* Mn2FeNbO6 (R3, no. 146): PBE+U lattice constant a 5.322 Å, lattice constant c 14.18 Å